DFT results

crystal	space group	case	method	remark	result
ordered Sn0.5Ge0.25Si0.25	Pmm2	-	PBE	doubtful	density of states within about 0.2 eV of the Fermi level 0.078 states/eV per atom
PbSi2C3	P3m1	-	HSE06+D3(BJ)	-	calculated band gap 1.13 eV
Ta7W	Im-3m	+4.5% isotropic strain within the (001) plane	EAM (force field)	-	energy relative to the unstrained cell 52.98 meV/atom; mean in-plane stress, positive in tension 10.55 GPa
wurtzite cadmium selenide	P63mc	+1.6% biaxial strain in (0001), no Poisson relaxation	PET-MAD-S 1.6 (machine-learned potential)	without LO-TO splitting	highest zone-center phonon 175 cm-1
CrNbCSi	R3m	-	vdW-DF2	doubtful: it includes the strain energy of another functional's geometry	formation energy 0.01 eV/atom
Pt3NiGeSi3	Pm	+1% axial strain in the [100] direction	MACE-MPA-0 (machine-learned potential)	-	energy relative to the unstrained cell 0.712 meV/atom; uniaxial stress, positive in tension 1.495 GPa
rutile hafnium oxide	-	+3.6% biaxial strain in (001), no Poisson relaxation	MACE-MPA-0 (machine-learned potential)	-	energy relative to the unstrained cell 41.21 meV/atom; mean in-plane stress, positive in tension 13.16 GPa
Pb3HfTi2O9	Cmmm	-	PBE	-	lattice constant a 5.702 Å; lattice constant b 17.10 Å; lattice constant c 4.052 Å; density 8.744 g/cm³; mean distance to the nearest neighbour 2.112 Å